DFT results

r²SCAN predicts that a Zn atom (bonded to 4 O; 3.85 Å from the defect) at interstitial H (charge +1; as a hydroxyl; nearest metals Zn at 2.3 Å, Zn at 2.4 Å, Zn at 2.5 Å, Zn at 2.6 Å and In at 2.7 Å) in amorphous oxide with a metal composition of In:Ga:Zn = 1:1:4 (remark: not checked against measurements; a learned potential made the glass; without the cell's charged background, about 0.2 eV higher per unit of positive charge; with the core hole its sign may differ) has a Zn 1s binding energy shift in the initial-state approximation, relative to the Zn mean in the pristine film of -0.31 eV and a Zn 1s BE shift (initial state only, same atom, defective minus pristine) of 0.00 eV.

r²SCAN gives a Zn atom (bonded to 4 O; 3.59 Å from the defect) at interstitial H (charge -1; as a hydroxyl; nearest metals In at 2.3 Å, Zn at 2.5 Å, In at 2.6 Å, Zn at 2.8 Å and In at 2.9 Å) in amorphous oxide with a metal composition of In:Ga:Zn = 4:2:3 (remark: not checked against measurements; a learned potential made the glass; metals trap two of the electrons, and in HSE06 such forms are almost never as stable as charge +1; includes a lasting rearrangement of the glass; without the cell's charged background, about 0.2 eV higher per unit of positive charge; with the core hole its sign may differ) a Zn 1s binding energy shift in the initial-state approximation, relative to the Zn mean in the pristine film of -0.32 eV and a Zn 1s BE shift (initial state only, same atom, defective minus pristine) of -0.04 eV.

r²SCAN gives a Zn atom (bonded to 5 O; to 4 O without the defect; 3.60 Å from the defect) at an O vacancy (charge +2; the missing O was bonded to 1 In, 1 Ga and 2 Zn; nearest metals Zn at 2.1 Å, Zn at 2.2 Å, Ga at 2.2 Å, In at 2.3 Å and Ga at 2.9 Å) in amorphous InGaZnO4 generated with a cooling rate of 3 K/ps (remark: not checked against measurements; a learned potential made the glass; without the cell's charged background, about 0.2 eV higher per unit of positive charge; with the core hole its sign may differ) a Zn 1s binding energy shift in the initial-state approximation, relative to the Zn mean in the pristine film of 0.11 eV and a Zn 1s BE shift (initial state only, same atom, defective minus pristine) of -0.07 eV.

r²SCAN predicts that a Zn atom (bonded to 5 O; to 3 O without the defect; 3.49 Å from the defect) at interstitial H (charge -1; as H on metal; nearest metals Zn at 1.7 Å, Zn at 1.7 Å, In at 2.6 Å, Zn at 2.8 Å and Zn at 3.0 Å) in amorphous oxide of In and Zn in the atomic ratio 1:3 (remark: not checked against measurements; a learned potential made the glass; usually not the lowest form at this charge; includes a lasting rearrangement of the glass; without the cell's charged background, about 0.2 eV higher per unit of positive charge; with the core hole its sign may differ) has a Zn 1s binding energy shift in the initial-state approximation, relative to the Zn mean in the pristine film of -0.07 eV and a Zn 1s BE shift (initial state only, same atom, defective minus pristine) of -0.49 eV.